Simulation summary

crystal & space group & case & functional & remark & result & observed \\
\hline
Pt$_{3}$NiGe$_{2}$Si$_{2}$ & Pm, monoclinic & - & DFT (r2SCAN) & - & near-Fermi-level density of states (DOS, window half-width ≈ 0.4 eV) 0.271 states/eV per atom & - \\
NaLiNb$_{2}$O$_{6}$ & R3, rhombohedral & neutral interstitial Li, 40-atom cell & DFT-PBE & - & total spin magnetic moment of the cell 1 Bohr magnetons; maximum spin magnetic moment on a single atom 0.194 Bohr magnetons & - \\
V$_{2}$N$_{3}$ (10$\bar{1}$0) & P$\bar{3}$m1, trigonal & 7.2 Å film & DFT-PBEsol & - & WF 3.7 eV & - \\
NiAs-type PtBi (11$\bar{2}$0) & - & 4.4 Å film & DFT-PBE & doubtful: it includes the strain energy of another functional's geometry & E$_{surf}$ 0.6 J m⁻² & - \\
LaYO$_{3}$ & R32, rhombohedral & substitutional Ba on the Y site, 1 in 6 & DFT (r2SCAN) & - & cell parameter a 6.079 Å; c-axis lattice parameter 15.44 Å; doped-site bond distance d$_{avg}$, averaged over the 6 nearest neighbours 2.695 Å; change in average atomic volume 2.788 % & - \\
WMo$_{4}$ & C2/m, monoclinic & substitutional Ta on the Mo site (next to 6 Mo and 2 W), 6.25% Ta & DFT (r2SCAN) & - & cell parameter a 13.02 Å; lattice parameter b 4.468 Å; c-axis lattice parameter 2.739 Å; doped-site bond distance d$_{avg}$, averaged over the 8 nearest neighbours 2.754 Å; change in average atomic volume 0.549 % & - \\
LiGaSe2 & R3m & (11-20) surface, 16.2 Å film & DFT-PBE & - & calculated minimum vertical band gap 0.691 eV & bulk LiGaSe2 (Pna21): band gap 3.34 eV (single crystal, 298 K) \\
GaB$_{2}$As$_{3}$ & P3m1, trigonal & substitutional Si on the B site (site 1 of 2), 1 in 8 & DFT (r2SCAN) & - & energy of substitution 0.9 eV & - \\
Ga$_{3}$AsP$_{2}$ (100) & Cmc2$_{1}$, orthorhombic & 17.5 Å film & DFT (LDA) & - & calculated band-gap energy 1.2 eV & - \\
Cd$_{2}$Hg$_{3}$Te$_{5}$ & R3m, rhombohedral & - & revPBE+D3(BJ) & - & calculated energy gap between occupied and unoccupied states 0.000 eV & - \\
Sc$_{2}$GaAl$_{3}$N$_{6}$ (100) & C2/m, monoclinic & 13.6 Å film & DFT (r2SCAN) & - & VBM depth below vacuum 3.9 eV & - \\
GeSb$_{2}$SeTe$_{3}$ & R3m, rhombohedral & two-dimensional crystal, 1 layer & vdW-DF-cx & - & formation energy -0.1 eV/atom & - \\
Ga$_{3}$Al$_{3}$N$_{5}$P & P3m1, trigonal & neutral N monovacancy (site 5 of 5), 36-atom cell, from the pure elements & PET-OMAD-S (machine-learned potential) & - & defect formation energy 3.0 eV & - \\
Pd$_{3}$PtGe$_{2}$Si$_{2}$ & Pm, monoclinic & - & PET-MAD-S 1.6 (machine-learned potential) & - & shear modulus (VRH average) 57.53 GPa; VRH Young's modulus 151.7 GPa; highest phonon frequency at q = 0 for the cell used in the calculation 362.1 cm^-1; excess enthalpy over a mechanical mixture of Pmn21 Pd$_{2}$GeSi and Pmn21 Pt$_{2}$GeSi -14.19 meV atom⁻¹ & - \\
CoCu (001) & Pmmn, orthorhombic & 10.0 Å film & DFT-PBEsol & - & E$_{surf}$ 2.2 J m⁻² & - \\
BiAsO4 & I41/a & (001) surface, 8.7 Å film & hybrid DFT (HSE06) & - & electron affinity 4.1 eV & - \\